First-principles data

wurtzite ZnO [P63mc], Ag on Zn's site next to a vacancy of O, charge -1, atom: Ag with 3 O at 2.36 Å and 3 Zn at 2.55 to 2.56 Å, part of the defect | HSE06 ΔSCF on r²SCAN geometries (remark: such values missed their lab check, which had only other elements) | Ag 3d XPS chemical shift vs. Ag on the Zn site (q = -1) 1.14 eV